Calculated properties

HSE06 gives triclinic In4Hf2GeO12 (space group P1) (on the lattice of In4Hf2SnO12) a calculated smallest direct gap of 3.741 eV.